Simulation summary

formula  system  method  remark  bond length H-O (at the defect) [Å]  distance H···O (to the nearest acceptor that the defect's H faces) [Å]  bond length O-O (at the defect) [Å]  net spin moment [μB]
zircon-type hafnium silicate  H_i–V_Hf pair, defect charge -1, C1 point symmetry  r2SCAN meta-GGA  further local modes may be missing  0.978  2.103  1.487  0